Task: estimate the optB88-vdW//rev-vdW-DF2 result for HCOOH* dissociation into CHOH* + O* on the Rh(111) surface at an acac coverage of 1.9 nm⁻² (1.57 nm² cell, acac: acetylacetonate) (remark: the same calculation in rev-vdW-DF2 missed its lab check on clean surfaces' barriers; the barrier may be too high, as the path starts above the reactants' lowest state; the clean surface's value is doubtful; the clean surface's cell may differ in width).
Answer: energy of the transition state less that on the clean surface, both relative to the gas -0.01 eV

Task: estimate the rev-vdW-DF2 result for CH3CH2OH* → CH3CH2O* + H* on EtCp-precovered Mo(110) (2.3 EtCp/nm²) (slab area 1.75 × 10⁻¹⁴ cm² per cell) (remark: this method missed its lab check on clean surfaces' barriers; it binds differently on the clean surface; the clean surface's cell may differ in width).
Answer: energy of the transition state less that on the clean surface, both relative to the gas 0.37 eV

Q: What does r²SCAN+rVV10//rev-vdW-DF2 give for the cleavage of HI* to H* + I* on Ru(0001) with a preadsorbed F adlayer of areal density 11.8 nm⁻² (slab area 1.02 × 10⁻¹⁴ cm² per cell) (remark: the same calculation in rev-vdW-DF2 missed its lab check on clean surfaces' barriers; the clean surface's value is doubtful)?
A: The energy of the transition state less that on the clean surface, both relative to the gas is 0.78 eV.